formula	space group	case	theory	surface energy [J/m^2]
Ti6TaRe2	C2/m	(2 0 -1) surface	r2SCAN	2.32
chalcopyrite MgSnP2	-	(2 1 1) surface	r2SCAN+rVV10	0.99